With DFT (r2SCAN), we obtain for the (001) surface plane of IrIn<sub>3</sub> in #63 (8.7 Å film) an E<sub>surf</sub> of 0.9 J/m².
With hybrid DFT (HSE06), we obtain for the (11-20) surface of ZrAgAl in P-6m2 (11.2 Å film) (remark: doubtful: it includes the strain energy of another functional's geometry) an E<sub>surf</sub> of 1.7 J/m².